Simulation summary

When cubic LuOsGa3 (No. 221) is calculated with r²SCAN, the theoretical density is 11.30 g/cm^3, the decomposition energy (negative if stable) is 9 meV/atom, the atomisation energy per atom is 4.68 eV per atom and the DOS at the Fermi level is 0.35 per eV per atom.
When Heusler Ru2CrGe is calculated with GGA-PBEsol, the theoretical density is 10.40 g/cm^3 and the DOS at the Fermi level is 0.04 per eV per atom.